Computed values

| Formula | Symmetry | Case | Functional | Remark | Electron effective mass [electron masses] |
|---|---|---|---|---|---|
| SiGe | Cm | +3% biaxial strain in the (001) plane, other dimensions held | GFN1-xTB (tight binding) | doubtful: the gap is so narrow that the bands may be inverted | 0.27 |
| anticotunnite Li2S | - | - | mBJ | - | 0.90 |
| ordered SnGePI0.5Br0.5 | - | nanosheet | DFT (PBEsol) | - | 0.21 |
| Na2CO3 | #12 | - | DFT (PBE) | - | 0.61 |
| ordered SrZr0.5Ti0.5O3 | #38 | - | DFT (PBEsol) | doubtful | 2.49 |
| CsRbTeI6 | #216 | +4.5% uniaxial strain along [001] | DFT-LDA | - | 0.20 |
| ordered MgS0.25Se0.5Te0.25 | #156 | - | DFT (PBEsol) | - | 0.21 |
| SrPbTi2O6 | P4/mmm | -2% biaxial strain in the (001) plane | DFT (PBEsol) | doubtful | 0.60 |
| HfSiO4 | #51 | - | DFT (PBE) | - | 0.75 |
| θ-Al2O3 | C2/m | - | DFT (PBE) | - | 0.37 |
| GeSi3O8 | P2/m | - | r2SCAN meta-GGA | - | 0.49 |
| tin titanium sulfide SnTiS4 | #156 | - | DFT (PBE) | - | 0.86 |